Computed values

r²SCAN predicts that the Mn–Mn solute pair (both atoms on Mo lattice sites) in Mo (molybdenum) [No. 229] (supercell of 108 sites, pair 4.48 Å apart on sites 4.46 Å apart with 2 host neighbours in common, moments aligned parallel) has a change in relaxation volume upon pair formation of 0.0 Å^3, a largest shift in position of any host atom of 0.05 Å, a QTAIM atomic charge q(Mn) of 0.26 e, a d_min(Mn-Mo) of 2.74 Å and an off-centre shift of manganese relative to its lattice site of 0.01 Å.